1. VZr$_{2}$Sb [No. 123]: DFT (PBEsol) DOS near E$_{F}$ (about ±0.2 eV) 0.760 states/eV per atom, ⟨v$_{F}$⟩ 3.113 10⁵ m/s
2. InSe [Pm-3m], on the lattice of InTe: HSE12s DOS near E$_{F}$ (about ±0.2 eV) 0.480 states/eV per atom, ⟨v$_{F}$⟩ 6.796 10⁵ m/s
3. CoNb [No. 10]: SCAN DOS near E$_{F}$ (about ±0.2 eV) 1.032 states/eV per atom
4. SnNiAu$_{2}$ [No. 160], shear strain of +5.4% between the [1-100] and [0001] directions: HISS DOS near E$_{F}$ (about ±0.2 eV) 0.335 states/eV per atom, ⟨v$_{F}$⟩ 9.573 10⁵ m/s, strain energy per atom 2.413 meV atom⁻¹, shear component of the stress tensor 0.764 GPa